quartz (silicon dioxide) (space group P3221), Ge_Si-C_O, charge 0, spin 1, about C1 symmetry, nucleus: O with 1 Si at 1.60 Å and 1 Ge at 1.74 Å, 2.93 Å from the atom with the most spin; r²SCAN on HSE06 geometries; CQ(¹⁷O) -5.90 MHz; atomic spin population (Voronoi partitioning) 0.017 electrons
monoclinic hafnia (space group P21/c), point defect Ru_Hf, charge +2, spin 1, about C1 symmetry, nucleus: O with 1 Ru at 2.02 Å and 3 Hf at 2.19 to 2.31 Å, 2.02 Å from the atom with the most spin; r²SCAN on HSE06 geometries; CQ(¹⁷O) -6.40 MHz; atomic spin population (Voronoi partitioning) 0.056 electrons
alpha-aluminum oxide, O_i-O_i, charge -1, spin 1/2, about C1 symmetry, nucleus: O with 4 Al at 1.81 to 2.03 Å, 4.05 Å from the atom with the most spin; r²SCAN on HSE06 geometries (remark: this charge is never the stable one); CQ(¹⁷O) 1.83 MHz; atomic spin population (Voronoi partitioning) 0.040 electrons
IGZO (space group P2/m), O_i-Hf_In, Ga and Zn ordered in rows, charge 0, spin 1/2, on the In site with 6 O at a mean 2.19 Å, about Cs symmetry, nucleus: O with 1 Zn at 1.98 Å and 3 In at 2.09 to 2.21 Å, 2.51 Å from the atom with the most spin, mean of 2 alike; r²SCAN on HSE06 geometries (remark: this charge is never the stable one); CQ(¹⁷O) 1.30 MHz; atomic spin population (Voronoi partitioning) 0.033 electrons